Relaxed structures from a DFT study of P on In's site near the interface of Al2O3 on In-terminated InP(001)

They can include metastable forms and reference structures, such as a clean host or a free molecule. Learned potentials proposed many of the starting structures, and made any amorphous part.

A periodic cell (Al116H4In111O196P97), relaxed in HSE06:
524
Lattice="11.8136 11.8136 0 -11.8136 11.8136 0 0.3338 0.4991 31.6408" pbc="T T T"
In -5.38 5.711 0.017
In -5.385 17.528 0.014
In -2.834 3.058 0.15
O -3.959 10.81 0.11
O 7.876 10.826 0.107
In -11.302 11.946 0.077
In 0.51 11.939 0.086
In 2.751 3.321 0.233
In -0.325 6.308 0.178
In -2.841 14.875 0.156
In 2.744 15.132 0.238
In -0.328 18.125 0.176
In -5.752 11.838 0.442
In 6.07 11.838 0.434
In -2.904 9.217 0.904
In 8.915 9.222 0.902
In -8.882 9.091 0.984
In 2.932 9.088 0.984
P 4.515 4.748 1.564
P 4.512 16.561 1.561
P -1.532 4.647 1.698
P -4.405 13.583 1.704
P 7.411 13.585 1.699
P -1.534 16.464 1.697
P 1.541 1.714 1.817
P 1.356 7.42 1.846
P -4.504 7.476 1.779
P 7.313 7.479 1.77
P 1.535 13.526 1.823
P 1.357 19.234 1.842
P -1.188 10.765 1.86
P 10.635 10.766 1.857
P -7.274 10.63 2.049
P 4.542 10.632 2.039
In -5.921 15.078 3.147
In 5.892 15.079 3.142
In 0.002 3.193 3.181
In 3.056 6.073 3.216
In -2.856 12.115 3.205
In 8.963 12.114 3.195
In -0.004 15.009 3.183
In 3.053 17.887 3.216
In -2.971 6.086 3.258
In 0.036 9.11 3.315
In -2.973 17.902 3.256
In 0.038 20.923 3.316
In -5.846 8.983 3.369
In 5.969 8.982 3.358
In -8.85 12.141 3.384
In 2.965 12.141 3.38
P -1.454 1.769 4.737
P -4.443 4.636 4.735
P 1.536 4.621 4.675
P -1.463 7.584 4.712
P -4.325 10.569 4.682
P 7.494 10.564 4.667
P -7.287 13.59 4.741
P -1.457 13.588 4.744
P 4.524 13.592 4.735
P 1.529 16.438 4.677
P -4.441 16.452 4.737
P -1.463 19.396 4.71
P -7.405 7.582 4.78
P 4.415 7.583 4.774
P -10.274 10.561 4.791
P 1.539 10.563 4.787
In 0.065 6.123 6.15
In 5.99 12.032 6.144
In 0.014 0.249 6.189
In -2.943 3.193 6.215
In 2.991 3.189 6.209
In -5.884 6.121 6.222
In 5.933 6.124 6.222
In -2.901 9.088 6.197
In 8.911 9.087 6.192
In -5.828 12.038 6.168
In 0.017 12.066 6.188
In -2.943 15.014 6.225
In 2.987 15.005 6.203
In 0.058 17.937 6.159
In -8.825 9.095 6.267
In 2.995 9.098 6.256
P -1.426 4.667 7.643
P 1.51 1.708 7.669
P 4.454 4.659 7.693
P -4.4 7.625 7.665
P 1.503 7.602 7.672
P 7.416 7.627 7.667
P -7.318 10.586 7.677
P -1.442 10.575 7.671
P 4.508 10.586 7.66
P 10.368 10.568 7.669
P -4.392 13.51 7.693
P 1.511 13.526 7.67
P 7.416 13.5 7.675
P -1.435 16.491 7.664
P 4.449 16.47 7.692
P 1.493 19.414 7.685
In 0.031 3.19 9.137
In -2.901 6.142 9.109
In 0.029 9.09 9.132
In -8.827 12.046 9.142
In 3.011 12.052 9.122
In 0.026 15.001 9.142
In 5.931 14.979 9.137
In -2.907 17.972 9.137
In 0.012 20.898 9.148
In 2.98 6.137 9.151
In -5.869 9.094 9.159
In 5.945 9.098 9.155
In -2.913 12.036 9.166
In 8.892 12.033 9.152
In -5.876 14.997 9.153
In 2.978 17.947 9.155
P 1.488 4.685 10.621
P -1.426 7.592 10.601
P 4.471 7.599 10.618
P -4.395 10.563 10.639
P 1.52 10.578 10.578
P 7.42 10.561 10.637
P -7.363 13.533 10.619
P -1.435 13.524 10.633
P 4.448 13.532 10.632
P 10.369 13.524 10.608
P -4.393 16.499 10.604
P 1.485 16.49 10.627
P 7.436 16.466 10.566
P -1.443 19.421 10.647
P 4.469 19.408 10.619
P 1.482 22.39 10.603
In 2.947 9.063 12.039
In 2.939 20.875 12.041
In 2.963 3.205 12.069
In 0.026 6.144 12.133
In 5.959 6.145 12.116
In -2.918 9.04 12.066
In 8.88 9.07 12.117
In 0.073 12.048 12.087
In 11.819 12.043 12.103
In -5.872 12.072 12.091
In 5.962 12.078 12.088
In -2.922 15.027 12.077
In 2.955 15.017 12.091
In 8.909 15.027 12.068
In 0.033 17.95 12.143
In 5.977 17.918 12.065
P 1.444 1.785 13.538
P -7.393 10.54 13.454
P -1.391 10.496 13.483
P 4.438 10.542 13.455
P -4.384 13.574 13.546
P 7.443 13.579 13.55
P 4.485 16.457 13.543
P -1.45 4.656 13.605
P 4.456 4.654 13.563
P -4.332 7.519 13.554
P 1.493 7.648 13.606
P 7.454 7.57 13.633
P 10.33 10.565 13.578
P 1.458 13.597 13.601
P -1.459 16.467 13.619
P 1.491 19.454 13.608
In -5.795 9.133 14.86
In 5.966 9.176 14.949
In -8.876 12.046 14.858
In -2.902 11.953 14.879
In 2.998 12.043 14.892
In 2.972 6.125 15.016
In 8.896 12.1 15.041
In 3.031 17.953 14.989
In -0.015 3.198 15.131
In -0.078 9.029 15.114
In -5.899 14.997 15.058
In 5.932 14.992 15.056
In -0.112 20.833 15.096
In -2.884 6.088 15.155
In -0.092 14.982 15.173
In -2.829 17.951 15.181
P -4.59 10.788 16.259
P 4.576 7.59 16.417
P 1.363 10.76 16.378
P 4.673 13.217 16.415
P -7.381 13.38 16.395
P 4.575 19.442 16.408
P 1.357 22.549 16.351
P 7.267 10.759 16.453
P 1.661 16.399 16.499
P 1.448 4.78 16.556
P -1.551 13.377 16.598
P 10.381 13.465 16.627
P 7.397 16.407 16.631
P -1.416 7.516 16.747
P -4.401 16.383 16.66
P -1.295 19.273 16.732
In 2.922 9.113 17.425
In 8.811 9.092 17.496
In -3.144 9.219 17.49
In 2.997 21.041 17.464
In 2.922 3.074 17.638
In 3.057 14.601 17.639
In -5.529 6.479 17.927
In -3.585 14.275 17.915
In 6.275 6.447 17.959
In 8.805 14.792 18.133
In 0.315 0.444 18.154
P -6.497 12.146 18.204
In 0.227 12.282 18.16
In 0.338 6.221 18.444
O 1.46 7.95 18.363
In 6.055 12.12 18.45
O -5.215 12.981 18.426
O 1.543 19.764 18.36
O 7.269 8.109 18.574
O -4.593 8.155 18.588
In 1.263 17.771 18.555
O 1.482 2.041 18.782
O 1.446 13.847 18.792
O 7.747 13.213 19.14
O -7.439 15.16 19.118
O 4.347 15.14 19.163
H -2.247 4.031 19.274
O 2.681 10.127 19.297
O -9.224 10.191 19.321
O 8.611 10.212 19.335
O -3.258 10.254 19.379
O -7.435 12.465 19.578
H -3.075 14.022 19.598
O 3.378 6.003 19.66
Al 1.301 9.003 19.744
O 4.303 12.493 19.744
O 3.193 17.773 19.723
O 5.628 10.257 19.802
Al 1.27 20.764 19.772
O 0.664 4.604 19.881
Al 7.128 9.287 19.896
O 5.921 17.684 19.927
Al 4.58 4.831 19.993
Al -4.765 9.288 19.96
O -0.397 9.358 20.018
O 0.668 16.385 19.998
Al 4.501 16.631 20.016
O -5.756 17.636 19.963
O -0.428 21.148 19.998
O -0.363 11.806 20.081
O 11.49 11.788 20.063
Al 1.091 2.928 20.241
O -6.351 9.958 20.17
Al -1.762 10.631 20.318
Al 10.073 10.636 20.304
Al 3.962 10.842 20.311
Al 1.088 14.697 20.289
Al -7.873 10.739 20.356
O -0.146 6.943 20.608
Al -7.335 14.082 20.656
Al 4.35 14.033 20.752
O 0.066 18.837 20.765
O -5.443 14.107 20.945
O -0.435 2.468 21.013
Al 7.929 13.229 20.95
Al 3.048 6.799 21.132
O 2.23 8.316 21.097
Al -3.805 13.334 21.137
O 6.214 13.996 21.119
O -0.445 14.283 21.063
O 2.311 20.203 21.12
O 2.579 2.919 21.218
Al 3.024 18.647 21.238
O 9.494 12.262 21.326
O 2.565 14.714 21.261
Al 0.395 5.494 21.369
O -4.613 8.151 21.382
O 7.128 8.232 21.372
O -2.328 12.273 21.376
Al -5.652 6.702 21.519
Al 6.169 6.716 21.531
Al -0.87 8.343 21.508
Al 0.42 17.331 21.465
Al -0.855 20.168 21.53
O -2.267 9.55 21.627
O -7.067 15.795 21.564
O 4.698 15.823 21.588
O -2.276 21.375 21.618
O 8.496 14.867 21.693
Al -0.481 12.595 21.806
Al 11.333 12.593 21.754
O -3.269 14.932 21.884
O 3.15 10.639 21.975
O -8.712 10.701 22.004
Al -1.594 3.256 22.134
O 2.066 5.635 22.105
O 4.503 6.893 22.128
O 7.272 11.957 22.135
Al -5.153 15.5 22.128
Al 6.67 15.469 22.126
O 4.51 18.68 22.149
O -4.537 12.003 22.17
O -7.493 12.944 22.164
Al -1.541 15.09 22.236
O 2.094 17.447 22.206
O 4.248 12.96 22.344
O -0.933 4.889 22.386
O -10.621 12.748 22.526
O -0.911 16.724 22.459
O 6.881 17.233 22.53
Al 3.017 4.065 22.57
Al 2.134 9.246 22.621
O 1.201 12.7 22.56
Al 3.032 15.86 22.626
O -4.94 17.257 22.556
O -1.986 19.21 22.636
O -1.961 7.388 22.651
Al -3.368 8.54 22.682
Al 8.434 8.575 22.676
O 0.32 9.046 22.689
O 0.316 20.913 22.689
Al 2.126 21.107 22.662
Al 5.921 12.868 22.817
Al -8.976 12.232 22.9
Al -5.918 12.79 22.883
Al -2.881 11.492 23.038
Al 8.927 11.511 22.998
Al 2.821 12.118 22.997
O -0.996 11.451 23.219
O 10.822 11.48 23.205
O -0.892 2.337 23.474
O -0.858 14.107 23.516
O -5.4 14.422 23.524
O 6.461 14.471 23.57
Al -1.605 6.01 23.651
Al -1.619 17.871 23.69
O 1.566 3.726 23.752
O 4.108 4.735 23.845
O 2.861 8.09 23.776
O 1.573 15.513 23.791
O 2.855 19.905 23.788
Al 0.944 2.059 23.925
O -3.321 9.963 23.862
O 8.503 9.983 23.859
O 4.115 16.533 23.895
Al 3.787 6.55 23.956
O -4.238 7.686 24.035
O 7.568 7.707 24.022
Al -0.065 10.21 23.987
Al 0.997 13.824 23.988
Al 3.772 18.349 23.995
Al -0.072 22.055 24.002
Al -4.63 5.997 24.234
O 1.766 10.319 24.233
O -3.03 12.908 24.18
O 8.784 12.915 24.155
Al -4.639 17.832 24.253
O 1.738 22.118 24.288
O -2.926 5.18 24.441
O 2.752 13.024 24.549
O -8.985 13.066 24.467
O -2.932 17.023 24.475
O -0.137 6.346 24.603
O -5.715 12.224 24.612
O 6.108 12.235 24.589
O -0.134 18.181 24.622
Al -4.538 13.55 24.791
Al 7.285 13.538 24.796
Al 1.141 5.096 24.865
O 5.278 6.824 24.86
Al 1.133 16.907 24.88
O 5.272 18.639 24.87
Al -1.574 13.448 25.145
Al 10.236 13.456 25.11
Al 2.372 8.953 25.243
Al -3.677 8.939 25.297
Al 8.142 8.961 25.289
Al 2.361 20.758 25.265
O 0.223 1.409 25.395
O 2.584 5.936 25.373
O -0.848 9.562 25.421
O 0.214 13.22 25.448
Al -6.839 16.38 25.382
Al 4.999 16.36 25.407
O -5.093 16.547 25.389
O 6.738 16.565 25.414
O 2.57 17.753 25.396
O -0.858 21.384 25.426
O -5.489 9.556 25.599
O 6.327 9.565 25.592
O -2.398 7.584 25.765
O -2.401 19.404 25.755
Al -3.345 4.129 25.906
Al -0.486 7.757 25.878
Al -3.358 15.946 25.915
Al -0.485 19.586 25.898
O -1.647 3.321 25.995
Al -8.149 13.209 26.036
O -1.661 15.131 26.011
Al -6.439 8.149 26.059
Al 5.38 8.158 26.052
Al -5.766 11.224 26.094
Al 6.051 11.243 26.067
Al 3.655 13.203 26.073
O -7.246 14.784 26.122
O 4.572 14.771 26.146
O -4.045 14.308 26.236
O 7.785 14.307 26.237
O 1.004 4.282 26.447
O 1.215 8.305 26.374
O 3.701 8.737 26.356
O 1.209 20.118 26.407
O 3.696 20.54 26.373
O -2.124 12.277 26.521
O 9.698 12.287 26.5
O 0.996 16.094 26.465
O -7.276 11.824 26.746
O 4.541 11.816 26.751
O -3.255 9.719 26.895
O 8.559 9.728 26.894
Al -1.576 10.513 26.896
Al 10.236 10.526 26.892
Al 0.72 0.975 26.987
O 4.464 5.327 27.009
Al 0.723 12.78 27.03
O 4.466 17.131 27.022
Al 2.584 5.085 27.137
Al -0.429 3.596 27.249
O -0.745 6.537 27.21
Al -2.509 6.643 27.247
O 6.532 7.45 27.247
Al 2.584 16.893 27.153
O -0.758 18.352 27.216
Al -2.521 18.462 27.241
O 0.218 22.993 27.249
O -5.284 7.45 27.259
O 0.217 11.168 27.26
O 2.364 13.244 27.321
O -9.451 13.253 27.274
Al -0.436 15.399 27.262
O -3.202 5.053 27.445
O -4.912 12.087 27.428
O 6.907 12.09 27.415
O -3.222 16.875 27.446
Al -3.43 13.109 27.609
Al 8.393 13.113 27.598
Al 2.572 8.084 27.744
Al 2.569 19.89 27.762
Al -7.037 15.461 27.883
Al 4.779 15.454 27.904
O -0.293 1.997 28.042
O 1.903 6.425 28.104
O -0.303 13.805 28.068
O 1.899 18.229 28.121
Al 5.523 6.329 28.269
Al -4.175 8.856 28.256
Al 7.641 8.869 28.253
Al 5.524 18.138 28.279
O 3.036 3.791 28.352
O -1.025 9.424 28.427
O 3.04 15.601 28.375
O -1.021 21.245 28.422
O 4.13 7.547 28.538
Al -6.462 12.184 28.542
Al 5.364 12.172 28.54
Al 0.254 6.137 28.568
O -5.737 9.68 28.632
O 6.075 9.681 28.631
O -6.962 13.897 28.624
O 4.859 13.888 28.64
O -5.697 16.444 28.644
Al 0.245 17.944 28.57
O 4.127 19.352 28.555
O -2.992 7.473 28.666
O 6.126 16.441 28.651
O -2.995 19.297 28.661
O -0.154 4.433 28.824
Al 0.385 10.361 28.788
O -3.301 14.506 28.752
O 8.524 14.502 28.756
O -0.166 16.242 28.835
Al 0.391 22.183 28.776
O 1.98 9.524 28.851
Al -8.783 13.74 28.918
Al -3.972 16.079 28.918
Al 7.853 16.076 28.916
O 1.98 21.34 28.858
O 9.198 12.145 29.047
Al 3.042 13.734 28.952
O -2.634 12.148 29.068
O 3.671 11.944 29.339
O -8.158 11.953 29.322
Al -1.17 13.031 29.44
Al 10.657 13.04 29.419
Al -6.659 8.553 29.57
Al 5.154 8.552 29.566
Al -1.823 8.401 29.681
Al -1.819 20.22 29.675
O -0.347 7.115 29.821
O -3.352 9.549 29.753
O 8.466 9.557 29.752
O -0.353 18.928 29.82
O -5.723 7.089 29.946
O 6.085 7.086 29.939
O -0.042 11.704 29.917
O -0.032 23.526 29.907
Al -8.806 10.509 29.963
Al 3.007 10.501 29.963
Al -3.809 11.207 29.992
Al 8.027 11.218 29.99
O -5.403 12.035 30.031
O 6.429 12.034 30.025
O 1.716 2.15 30.13
O 1.71 13.955 30.148
Al 0.556 3.495 30.181
Al 0.547 15.3 30.189
O -3.72 4.832 30.629
O -3.729 16.645 30.63
O -0.925 2.496 30.721
O -7.658 9.381 30.708
O 4.151 9.368 30.708
O -0.934 14.305 30.735
H 4.247 14.836 30.861
H -7.556 14.857 30.85
O 1.271 4.734 31.206
O 1.266 16.541 31.211
O -1.466 8.435 31.432
O -9.703 10.845 31.427
O 2.102 10.834 31.424
O -1.462 20.256 31.428
